First-principles data

With r²SCAN, we obtain for Ag6O(AsO4)2 (#139) a maximum on-site magnetic moment of 0.37 μ_B, a magnetisation μ0M of 0.10 T, a magnitude of the spin polarisation P at the Fermi energy of 76 % and an E(lowest non-FM order) − E(FM) of 22 meV per magnetic atom.